DFT results

crystal & space group & system & method & valence band maximum below the vacuum level [eV] \\
\hline
ordered Mg$_{0.5}$Zn$_{0.5}$O(10$\bar{1}$7) surface & R$\bar{3}$m & terminated by a half layer of Zn over O, from the bulk band edges & HSE06 & 6.00 \\